DFT results

Task: estimate the r2SCAN meta-GGA result for Zr4BN (space group Cmmm).
Answer: volume per atom 17.4 Å^3/atom

Q: What does r2SCAN+rVV10 give for GAG garnet?
A: The volume per atom is 11.0 Å^3/atom.

Task: estimate the r2SCAN meta-GGA result for Li3CuAl2O4F2 (space group P63/mmc).
Answer: volume per atom 8.6 Å^3/atom

Task: estimate the r2SCAN meta-GGA result for the Ca-Sc-Al compound Ca47Sc2Al17 (space group P1).
Answer: volume per atom 32.3 Å^3/atom

Task: estimate the r2SCAN meta-GGA result for the gadolinium zirconium tungsten oxide GdZr6WO16 (space group I-4m2).
Answer: volume per atom 11.3 Å^3/atom

Task: estimate the HSEsol result for Sc16PoTe8S15 (space group Cmm2).
Answer: volume per atom 24.6 Å^3/atom

Q: What does PBE0 give for BaY2SiO3N2 (space group Fmmm)?
A: The volume per atom is 13.2 Å^3/atom.

Task: estimate the r2SCAN+rVV10 result for Rb3Ca2Cl7 (space group I4/mmm).
Answer: volume per atom 31.5 Å^3/atom

Q: What does r2SCAN meta-GGA give for MgTiON (space group P4/nmm)?
A: The volume per atom is 9.4 Å^3/atom.

Task: estimate the HSE06 hybrid DFT result for the chromium vanadium oxide CrVO3 (space group R3c).
Answer: volume per atom 9.8 Å^3/atom

Task: estimate the r2SCAN meta-GGA result for PrAl2N3 (space group Cmc21).
Answer: volume per atom 13.1 Å^3/atom

Q: What does r2SCAN+rVV10 give for ZnCoP2S6 (space group P21)?
A: The volume per atom is 19.4 Å^3/atom.